{"formula": "Hf2Te6Ti", "sg": "R-3", "case": "freestanding sheet, 1 layer", "xc": "PET-OMAD-S (machine-learned potential)", "remark": "doubtful: it includes the strain energy of another functional's geometry", "E_f [eV/atom]": -0.75}
{"formula": "Hf2N7Nb3Zr2", "sg": "C2/m", "xc": "HSE12+SOC", "density of states within about 0.4 eV of the Fermi energy [states/eV per atom]": 0.275}
{"formula": "NiAs-type IrSn", "case": "manganese-on-iridium substitution, 5.56% Mn", "xc": "DFT (r2SCAN)", "density of states within about 0.4 eV of the Fermi energy [states/eV per atom]": 0.421, "spin polarization around the Fermi energy [%]": -5.62, "cell spin magnetic moment [Bohr magnetons]": 4.056, "largest local spin magnetic moment μ_spin [Bohr magnetons]": 4.048}
{"formula": "LiSe2V(11-20)", "sg": "R3m", "case": "16.8 Å film", "xc": "SCAN+rVV10", "ionization potential (IP) [eV]": 4.74}
{"formula": "Mg2Rh", "sg": "Cmcm", "xc": "HISS", "computed electronic band gap [eV]": 0.00}
{"formula": "CaTl3", "sg": "Pm-3m", "xc": "rMS-RPBEl", "remark": "doubtful: it includes the strain energy of another functional's geometry", "E_f [eV/atom]": -0.27}
{"formula": "Ni4PdS8(001)", "sg": "F-43m", "case": "14.2 Å film", "xc": "TASK", "work function [eV]": 5.40}
{"formula": "Ga2In2S3Se", "sg": "Cm", "case": "freestanding sheet, 2 layers", "xc": "DFT (LDA)", "remark": "doubtful", "ionization potential (IP) [eV]": 6.21}
{"formula": "O4SiZn2-II", "case": "tin-on-zinc substitution, 1 in 8", "xc": "DD-RSH-CAM", "computed largest gap near EF [eV]": 4.328, "computed highest occupied to lowest unoccupied eigenvalue gap [eV]": 4.328, "measured": "undoped O4SiZn2 (willemite, R-3): band gap 5.4 eV"}
{"formula": "Al5Fe2Ti", "sg": "I4/mmm", "case": "cadmium-on-aluminum substitution (13-fold site), 1 in 20", "xc": "optB88-vdW", "remark": "doubtful: it includes the strain energy of another functional's geometry", "ΔE_sub [eV]": 1.24}
{"formula": "La5NS4", "sg": "C2/m", "case": "zirconium-on-lanthanum substitution (site 2 of 3), 1 in 15", "xc": "DFT (PBEsol)", "ΔE_sub [eV]": 0.76}
{"formula": "AgCo3Cu2(11-20)", "sg": "P3m1", "case": "5.1 Å film", "xc": "DFT (PBEsol)", "work function [eV]": 4.46}
{"formula": "HfSeTe", "sg": "P1", "xc": "r²SCAN+D3(BJ)", "a-axis length [Å]": 3.865, "b lattice parameter [Å]": 6.567, "c-axis lattice parameter [Å]": 16.84}
{"formula": "CsMo3S3(0001)", "sg": "P6_3/m", "case": "4.4 Å film", "xc": "PET-MAD-S 1.6 (machine-learned potential)", "surface energy σ [J/m2]": 0.88}
{"formula": "BPSi2", "sg": "I-42d", "xc": "SevenNet-l3i5 (machine-learned potential)", "E_f [eV/atom]": -0.09}
{"formula": "Ba2MgP2", "sg": "Ibam", "case": "O substituting for P, 1 in 12", "xc": "vdW-DF2", "remark": "doubtful: it includes the strain energy of another functional's geometry", "ΔE_sub [eV]": -1.33}
{"formula": "CaGaIr2Y", "sg": "C2", "case": "neutral iridium vacancy defect, 35-atom cell, from the pure elements", "xc": "PET-OMat-S (machine-learned potential)", "formation enthalpy [eV]": 1.76}
{"formula": "AgCaGe2", "case": "(010)-oriented slab, about 8 Å thick (on the ordered crystal's own axes)", "xc": "HISS", "work function [eV]": 4.19}
{"formula": "YbPd4Pt", "sg": "Cmmm", "xc": "SevenNet-0 (machine-learned potential)", "V/N [Å3/atom]": 18.2}
{"formula": "Hg2ZnS3", "sg": "Cmc21", "case": "(010) surface, 3.5 Å film", "xc": "r²SCAN+D3(BJ)+SOC", "ionization potential (IP) [eV]": 5.75}
{"formula": "β-LiPb", "sg": "Pm-3m", "case": "nickel-on-lithium substitution, 6.25% Ni", "xc": "hybrid DFT (HSE06)", "density of states within about 0.4 eV of the Fermi energy [states/eV per atom]": 0.322}
{"formula": "Ir4Rh", "sg": "R-3m", "case": "neutral iridium vacancy defect (next to 9 Ir and 3 Rh), 35-atom cell, Rh-rich", "xc": "DFT (r2SCAN)", "formation enthalpy [eV]": 1.70}
{"formula": "Ag4Cu(100)", "sg": "Cmcm", "case": "4.0 Å film", "xc": "DFT (PBEsol)", "remark": "doubtful", "density of states within about 0.2 eV of the Fermi energy [states/eV per atom]": 0.400}
{"formula": "Hf2S3Te", "sg": "Pm", "case": "freestanding sheet, 2 layers", "xc": "HLE17", "remark": "doubtful", "electron affinity (EA) [eV]": 6.11}